With r²SCAN, we obtain for CsKPdH2(110) surface in I4mm (9.0 Å film) an E_surf of 0.18 J m⁻².
Calculations on HfPtPd2(001) surface in Cmcm (9.2 Å film) with r²SCAN yield an E_surf of 1.72 J m⁻².
Calculations on CsAsH(010) surface in C2/m (8.5 Å film) with PET-OMAD-S (machine-learned potential) yield an E_surf of 0.34 J m⁻².
With HISS, we obtain for Y2NiZn(110) surface in P4/mmm (9.7 Å film) (remark: doubtful: it includes the strain energy of another functional's geometry) an E_surf of 1.15 J m⁻².
Calculations on MoMn2B4(100) surface in Immm (6.0 Å film) with HSE06 (remark: doubtful: it includes the strain energy of another functional's geometry) yield an E_surf of 2.88 J m⁻².
With r²SCAN, we obtain for Ba2CaSeO6(110) surface in Fm-3m (11.5 Å film) an E_surf of 1.31 J m⁻².
With PET-OMat-S (machine-learned potential), we obtain for HfZr2TiN4(110) surface in P4mm (4.5 Å film) an E_surf of 1.18 J m⁻².
Calculations on the (110) surface of NbPd3Zn2 in P4/mmm (6.0 Å film) with r2SCAN+rVV10 yield an E_surf of 2.08 J m⁻².
Calculations on CdHgSSe(11-20) surface in P3m1 (6.3 Å film) with PBEsol yield an E_surf of 0.27 J m⁻².
Calculations on Mn2VS4(001) surface in C2/m (10.4 Å film) with r²SCAN (remark: doubtful) yield an E_surf of 1.17 J m⁻².
Calculations on Ti2RuRh(110) surface in Fm-3m (8.6 Å film) with PBEsol yield an E_surf of 2.22 J m⁻².
With GAM, we obtain for Sc4PdCu2Ga(10-10) surface in R-3m (4.0 Å film) (remark: doubtful: it includes the strain energy of another functional's geometry) an E_surf of 1.67 J m⁻².
With PBEsol+D3(BJ), we obtain for CaMgAu2(11-20) surface in R-3m (9.3 Å film) (remark: doubtful: it includes the strain energy of another functional's geometry) an E_surf of 1.31 J m⁻².
Calculations on Y3Au4Ga2(010) surface in C2/m (9.0 Å film) with HSE12s (remark: doubtful: it includes the strain energy of another functional's geometry) yield an E_surf of 1.38 J m⁻².
With LDA, we obtain for Hg3STe2(100) surface in Imm2 (11.2 Å film) an E_surf of 0.26 J m⁻².
Calculations on Zr3N4(11-20) surface in R-3m (6.8 Å film) with r²SCAN yield an E_surf of 2.06 J m⁻².